DFT results

Crystal, Symmetry, System, Functional, Remark, Result
YVB4, P6/mmm, -, PBEsol+DMFT, -, largest lasting moment of a d shell in the paramagnet 0.085 μB; largest instantaneous moment of a d shell 1.766 μB; mass enhancement of the quasiparticles 1.117
Li2TlPBr6, R-3, -, DFT (LDA), -, mean electron mass 0.53 electron masses
AlGa3TeSe2S, Pm, -, rVV10, -, hole mass (harmonic mean over directions) 0.227 m_e; shear modulus (Hill average) 15.81 GPa; Young's modulus (Hill average) 40.04 GPa; highest zone-centre vibration of the computed cell 401.1 cm⁻¹; energy of mixing from Ga4TeSe2S and Al4TeSe2S in the Pm structure 0.802 meV/atom; Poisson's ratio (Hill average) 0.266
HfNb2V3N6, P312, -, DFT (r2SCAN), doubtful, computed band gap 0.0 eV
Cs2FCl, R-3m, -, DFT (r2SCAN), -, volume 34 Å³ per atom
γ-Si3N4, Fd-3m, +0.8% uniaxial strain along [001], DFT-PBEsol, -, "energy relative to the unstrained cell 0.700 meV/atom; uniaxial stress, positive in tension 3.439 GPa"
Cs2ZnCl4, I4/mmm, -, DFT (r2SCAN), -, mean electron mass 0.55 electron masses
In3GaAlAs5, Cm, pressurized to 4 GPa, DFT (r2SCAN), -, computed smallest direct gap 0.949 eV